Simulation summary

According to r²SCAN, silicon (Si) (Ia-3, no. 206) (temperature: 600 K) has a frequency below which heat is carried in 100 nm grains (50%) of 124 cm-1 and a frequency below which heat is carried in 100 nm grains (90%) of 318 cm-1.
According to r2SCAN+U, szomolnokite (FeSO4·H2O) (temperature: 300 K) has a frequency below which heat is carried in 100 nm grains (50%) of 72 cm-1.
According to r2SCAN+U, Mn3Cr4CmO12 (Im-3, no. 204) (temperature: 300 K) has a frequency below which heat is carried in 100 nm grains (50%) of 131 cm-1 and a frequency below which heat is carried in 100 nm grains (90%) of 371 cm-1.
At the r²SCAN level, sodium trititanate (Na2Ti3O7) (P2_1/m, no. 11) (temperature: 300 K) shows a frequency below which heat is carried in 100 nm grains (50%) of 140 cm-1.
According to r²SCAN, CsCrP2S7 (C2) (at 600 K) has a frequency below which heat is carried in 100 nm grains (50%) of 64 cm-1 and a frequency below which heat is carried in 100 nm grains (90%) of 255 cm-1.
According to r²SCAN, C3 In2 N6 (R-3c, no. 167) (temperature: 300 K) has a frequency below which heat is carried in 100 nm grains (50%) of 71 cm-1 and a frequency below which heat is carried in 100 nm grains (90%) of 239 cm-1.
According to r²SCAN, K3 O7 Sc1 Si2 (P6_3/mmc, no. 194) (temperature: 300 K) has a frequency below which heat is carried in 100 nm grains (50%) of 146 cm-1.
At the r2SCAN+rVV10 level, Cl1 H2 O2 Tm1 (Pnma, no. 62) (temperature: 300 K) shows a frequency below which heat is carried in 100 nm grains (90%) of 303 cm-1.
At the r²SCAN level, lithium carbide (Li2C2) (Immm, no. 71) (temperature: 300 K) shows a frequency below which heat is carried in 100 nm grains (50%) of 177 cm-1.
According to r²SCAN, potassium hydrogen selenite (KHSeO3) (P-1, no. 2) (temperature: 300 K) has a frequency below which heat is carried in 100 nm grains (90%) of 192 cm-1.
According to r²SCAN, BiP3O9 (P21/c) (at 600 K) has a frequency below which heat is carried in 100 nm grains (90%) of 778 cm-1.
At the r2SCAN+rVV10 level, C4H8Cl2CoO2 (C2/c, no. 15) (temperature: 300 K) shows a frequency below which heat is carried in 100 nm grains (90%) of 183 cm-1.
According to r²SCAN, AlNbO4 (I41md) (at 300 K) has a frequency below which heat is carried in 100 nm grains (50%) of 112 cm-1 and a frequency below which heat is carried in 100 nm grains (90%) of 286 cm-1.
According to r²SCAN, PbBAsO5 (P31) (at 300 K) has a frequency below which heat is carried in 100 nm grains (50%) of 209 cm-1.
At the r2SCAN+U level, CeH2CP2O6 (C2/m, no. 12) (temperature: 600 K) shows a frequency below which heat is carried in 100 nm grains (90%) of 611 cm-1.
At the r²SCAN level, barium dodecahydro-closo-dodecaborate (BaB12H12) (P31c, no. 159) (temperature: 300 K) shows a frequency below which heat is carried in 100 nm grains (50%) of 43 cm-1 and a frequency below which heat is carried in 100 nm grains (90%) of 76 cm-1.
At the r²SCAN level, euclase (BeAlSiO4(OH)) (temperature: 300 K) shows a frequency below which heat is carried in 100 nm grains (90%) of 339 cm-1.
At the r2SCAN+rVV10 level, Mo1 O2 Rb2 S2 (C2/c, no. 15) (temperature: 300 K) shows a frequency below which heat is carried in 100 nm grains (90%) of 192 cm-1.
At the r²SCAN level, Cd4Al6O12S (I-43m) (at 600 K) shows a frequency below which heat is carried in 100 nm grains (50%) of 54 cm-1 and a frequency below which heat is carried in 100 nm grains (90%) of 302 cm-1.
According to r²SCAN, Au2 Ba1 O16 S4 (C2/m, no. 12) (temperature: 600 K) has a frequency below which heat is carried in 100 nm grains (50%) of 59 cm-1 and a frequency below which heat is carried in 100 nm grains (90%) of 685 cm-1.
According to r²SCAN, LiH2PO3 (Pna21) (at 300 K) has a frequency below which heat is carried in 100 nm grains (50%) of 66 cm-1.
According to r²SCAN, Al2 Bi2 O7 Sr1 (R32, no. 155) (temperature: 300 K) has a frequency below which heat is carried in 100 nm grains (90%) of 240 cm-1.
According to r²SCAN, rhodium(III) sulfate (Rh2(SO4)3) (R-3, no. 148) (temperature: 300 K) has a frequency below which heat is carried in 100 nm grains (50%) of 67 cm-1 and a frequency below which heat is carried in 100 nm grains (90%) of 197 cm-1.
According to r²SCAN, Ga1 H5 Sr1 (Pnma, no. 62) (temperature: 300 K) has a frequency below which heat is carried in 100 nm grains (90%) of 313 cm-1.